DFT results

Cr2V3C2N3 [R3m, No. 160]; PBEsol+DMFT; calculated band gap: 0.00 eV